Simulation summary

At the HSE06 on r2SCAN+rVV10 geometries level, antipolar orthorhombic (Pbca) Hf0.5Zr0.5O2 with Be on 3.12% of the cation sites and compensating vacancies on 1.56% of the O sites (clamped to the polar phase's (001) plane at -2% biaxial strain, in its own lowest orientation, one quasi-random Zr16Hf15BeO63 cell) (remark: not checked against measurements) shows a computed E_gap (counting any defect levels) of 5.5 eV.
At the HSE06 on r2SCAN+rVV10 geometries level, wurtzite ZnO alloyed with Na and Al at 25% and 25% of the cation sites, respectively (stress-free, one Zn24Na12Al12O48 SQS, most favourable unconstrained ferroelectric reversal path identified in a cell of 48 f.u.) shows a computed E_gap (at the transition state) of 2.4 eV.
According to HSE06 on r2SCAN+rVV10 geometries, polar orthorhombic (Pca21) HfO2 with Sc on 3.12% of the cation sites and P on 3.12% of the cation sites (stress-free, one quasi-random Hf30ScPO64 cell) (remark: not checked against measurements) has a computed E_gap (counting any defect levels) of 5.9 eV.
According to DFT-PBEsol, a CuInP2S6-type monolayer of AgSbP2Se6 (relaxed from a polar start, dipole pointing down) (remark: not checked against measurements) has a computed E_gap of 1.3 eV.
According to HSE06 on r2SCAN+rVV10 geometries, Pca2₁ ZrO2 with 12.5% Sc on cation sites, compensated by vacancies on 3.12% of O sites (film constrained in plane to the (111) net of the polar phase, biaxially strained by 0%, own lowest-energy orientation, alloy modeled by one Zr28Sc4O62 SQS) (remark: not checked against measurements; the best-oriented polar phase is strongly distorted) has a computed E_gap (counting any defect levels) of 5.2 eV.
According to DFT-r2SCAN, tetragonal (P42/nmc) Hf0.75Zr0.25O2 doped with 3.12 at.% Si (cation basis) (zero stress, one Hf23Zr8SiO64 special quasirandom structure (SQS)) (remark: not checked against measurements; the tetragonal cell is distorted, and is tetragonal only on average) has a computed E_gap (counting any defect levels) of 4.7 eV.
At the HSE06 on r2SCAN+rVV10 geometries level, wurtzite GaN alloyed with Mg and Ta at 4.17% and 2.08% of the cation sites, respectively (stress-free, one Ga45Mg2TaN48 SQS, most favourable unconstrained ferroelectric reversal path identified in a cell of 48 f.u.) shows a computed E_gap (at the transition state) of 3.0 eV.
At the HSE06 on r2SCAN+rVV10 geometries level, tetragonal (P42/nmc) Hf0.5Zr0.5O2 doped with 12.5 at.% Ti (cation basis) (film constrained in plane to the (001) net of the polar phase, biaxially strained by -2%, own lowest-energy orientation, alloy modeled by one Hf14Zr14Ti4O64 SQS) (remark: not checked against measurements; the tetragonal cell is distorted, and is tetragonal only on average) shows a computed E_gap (counting any defect levels) of 5.0 eV.
According to HSE06 on r2SCAN+rVV10 geometries, polar orthorhombic (Pca21) HfO2 with Gd on 6.25% of the cation sites and compensating vacancies on 1.56% of the O sites ((111) film at -1% biaxial strain, one quasi-random Hf30Gd2O63 cell, uniform polarization reversal through the tetragonal structure) (remark: 4f levels left out) has a computed E_gap (at the transition state) of 5.3 eV.
According to HSE06 on r2SCAN+rVV10 geometries, Hf0.5Zr0.5O2, polar orthorhombic phase (Pca21) (ε = -2% (biaxial), (101) film, Hf16Zr16O64 SQS supercell, uniform P reversal, oxygen moving across the cation planes via a Pbcm structure) has a computed E_gap (at the transition state) of 5.7 eV.
According to DFT-HSE06, tetragonal P42/nmc HfO2 co-doped with Al on 6.25% of cation sites and H on 3.12% of anion sites (zero stress, one Hf30Al2O62H2 special quasirandom structure (SQS)) (remark: not checked against measurements; the tetragonal cell is distorted, and is tetragonal only on average) has a computed E_gap (counting any defect levels) of 6.1 eV.
At the HSE06 on r2SCAN+rVV10 geometries level, In+La co-substituted AlN in the zinc blende structure (cation site fractions: In 4.17%, La 4.17%) (zero stress, one Al44In2La2N48 special quasirandom structure (SQS)) (remark: this method missed its lab check) shows a computed E_gap (counting any defect levels) of 4.0 eV.
At the DD-PBE0 on r2SCAN+rVV10 geometries level, rocksalt MgO with 1 Mg replaced by Zn in a supercell of 16 formula units (stress-free, space group Im-3m) (remark: not checked against measurements) shows a computed E_gap of 7.6 eV.
At the HSE06 on r2SCAN+rVV10 geometries level, antipolar orthorhombic HfO2 (space group Pbca) doped with Y on 6.25% of cation sites and compensating vacancies on 1.56% of O sites, dopants filling successive adjacent cation planes stacked along the polar-phase c axis (fully relaxed Hf30Y2O63 supercell) (remark: not checked against measurements) shows a computed E_gap (counting any defect levels) of 5.0 eV.
At the DFT-PBEsol level, wurtzite AlN alloyed with Ca and Zr at 8.33% and 8.33% of the cation sites, respectively ((0001) film, equibiaxial strain -2%, one SQS realization, cell contents Al40Ca4Zr4N48) (remark: the same calculation in HSE06 missed its lab check) shows a computed E_gap (counting any defect levels) of 2.2 eV.
According to DFT (LDA), monoclinic (P21/c) Hf0.5Zr0.5O2 with Sc on 9.38% of the cation sites and V on 9.38% of the cation sites (stress-free, one quasi-random Hf13Zr13Sc3V3O64 cell) (remark: not checked against measurements) has a computed E_gap (counting any defect levels) of 1.6 eV.
According to HSE06 on r2SCAN+rVV10 geometries, La/Nb co-doped orthorhombic Pbcn HfO2 with 6.25% La and 6.25% Nb on the cation sites (film constrained in plane to the (001) net of the polar phase, biaxially strained by 0%, own lowest-energy orientation, alloy modeled by one Hf28La2Nb2O64 SQS) (remark: not checked against measurements) has a computed E_gap (counting any defect levels) of 5.0 eV.
According to HSE06 on r2SCAN+rVV10 geometries, rutile TiO2 with 1 In for Ti and 1 interstitial Li in 16 formula units (lowest arrangement found, stress-free, space group P1) (remark: not checked against measurements; the rutile cell can't hold a distortion that may lower it) has a computed E_gap of 3.5 eV.
According to DFT-PBEsol, antipolar orthorhombic (Pbca) ZrO2 with Sr on 6.25% of the cation sites and compensating vacancies on 3.12% of the O sites (clamped to the polar phase's (111) plane at 0% biaxial strain, in its own lowest orientation, one quasi-random Zr30Sr2O62 cell) (remark: not checked against measurements) has a computed E_gap (counting any defect levels) of 3.6 eV.
At the HSE06 on r2SCAN+rVV10 geometries level, a bilayer of H-MoSeTe (Se-Mo-Te from the bottom) in AbA BcB stacking (stacking listed bottom to top, anions in uppercase) (remark: not checked against measurements) shows a computed E_gap of 1.1 eV.
According to DFT-PBEsol, AlN with dual cation substitution by Mg (25%) and Ge (25%) in the layered-hexagonal (h-BN-type) phase, layers held planar (zero stress, one Al24Mg12Ge12N48 special quasirandom structure (SQS)) (remark: the same calculation in HSE06 missed its lab check) has a computed E_gap (counting any defect levels) of 1.0 eV.
At the HSE06 on r2SCAN+rVV10 geometries level, tetragonal (P42/nmc) HfO2 with Si on 6.25% of the cation sites and Ti on 6.25% of the cation sites (stress-free, one quasi-random Hf28Si2Ti2O64 cell) (remark: not checked against measurements; the tetragonal cell is distorted, and is tetragonal only on average) shows a computed E_gap (counting any defect levels) of 4.6 eV.
At the DFT (LDA) level, rutile TiO2 with 1 In for Ti and 1 Cl for O in 16 formula units (lowest arrangement found, stress-free, space group Cm) (remark: not checked against measurements; the rutile cell can't hold a distortion that may lower it) shows a computed E_gap of 1.9 eV.
According to rev-vdW-DF2, an antiparallel bilayer of MoGe2N4 in AbBcBbA CbBaBbC stacking (stacking listed bottom to top, anions in uppercase) (remark: not checked against measurements) has a computed E_gap of 0.9 eV.
According to HSE06 on r2SCAN+rVV10 geometries, polar orthorhombic (Pca21) ZrO2 with Ga on 6.25% of the cation sites and compensating vacancies on 1.56% of the O sites ((001) film at +1% biaxial strain, one quasi-random Zr30Ga2O63 cell, uniform polarization reversal with oxygen crossing the cation planes, through Pbcm) has a computed E_gap (at the transition state) of 4.8 eV.
According to HSE06 on r2SCAN+rVV10 geometries, layered hexagonal (held flat) ZnO with Zr on 4.17% of the cation sites and compensating vacancies on 4.17% of the cation sites (stress-free, one quasi-random Zn44Zr2O48 cell) (remark: this method missed its lab check) has a computed E_gap (counting any defect levels) of 2.6 eV.
According to HSE06 on r2SCAN+rVV10 geometries, the nonpolar orthorhombic Pbcn polymorph of HfO2 at an Ho cation fraction of 6.25% and a compensating O-vacancy site fraction of 1.56% (zero stress, one Hf30Ho2O63 special quasirandom structure (SQS)) (remark: not checked against measurements; 4f levels left out) has a computed E_gap (counting any defect levels) of 5.0 eV.
According to DFT-PBEsol, GaN with dual cation substitution by Zn (8.33%) and Hf (8.33%) in the layered-hexagonal (h-BN-type) phase, layers held planar (in-plane cell vectors of the wurtzite phase's (0001) plane scaled by 0% biaxial strain, one special quasi-random Ga40Zn4Hf4N48 cell) (remark: the same calculation in HSE06 missed its lab check) has a computed E_gap (counting any defect levels) of 1.5 eV.
At the DFT-PBEsol level, rock-salt GaN co-doped with 25 at.% Be and 25 at.% Hf (cation basis) (zero stress, one Ga24Be12Hf12N48 special quasirandom structure (SQS)) (remark: the same calculation in HSE06 missed its lab check) shows a computed E_gap (counting any defect levels) of 2.0 eV.
At the HSE06 on r2SCAN+rVV10 geometries level, ZrO2:(Sr,Mo) in the polar Pca2₁ phase, on 6.25% and 6.25% of cation sites respectively (stress-free, one Zr28Sr2Mo2O64 SQS, most favourable unconstrained ferroelectric reversal path identified in a cell of 32 f.u.) shows a computed E_gap (at the transition state) of 3.4 eV.